(001) CaMn$_{4}$Ge$_{6}$ surface (I$\bar{4}$2m), 13.1 Å film by vdW-DF-C09 → magnetic moment 0.66 Bohr magnetons per atom
MgCd5S2Te4 (P1), neutral Te vacancy (site 2 of 4), 24-atom cell by RS-DDH+SOC → calculated widest gap in the density of states around E$_{F}$ 1.617 eV, calculated energy gap between occupied and unoccupied states 1.617 eV
HgGeTe (P3m1) by HISS → density of electronic states g(E) within roughly 0.4 eV on either side of the Fermi level 0.103 states/eV per atom
(10$\bar{1}$1) Ta$_{6}$Ru$_{7}$ surface (R$\bar{3}$m), 13.1 Å film by WC (remark: doubtful: it includes the strain energy of another functional's geometry) → specific surface energy 2.94 J/m2